hybrid DFT (HSE06) predicts that an O vacancy with added 2 H near the interface of amorphous SiO$_2$ on amorphous InGaZnO$_4$ (model 2) (1.2 Å from interface 1 on the amorphous InGaZnO$_4$ side) (remark: one site in one model; the defect moves or rebonds away from this site; a nearby site is lower; a lower structure may be missing; the passivant doesn't stay bonded at the defect; an unsure charge correction; not checked against measurements) has a binding energy, positive = bound, referenced to 2 separate H interstitial atoms 5.0 Å into the amorphous InGaZnO$_4$, at E$_F$ = E$_V$(a-InGaZnO$_4$) of 0.42 eV and a binding energy (positive if bound) relative to 2 separate atoms of interstitial H 5.0 Å into the amorphous InGaZnO$_4$, Fermi level at the CBM of amorphous InGaZnO$_4$ of 0.42 eV.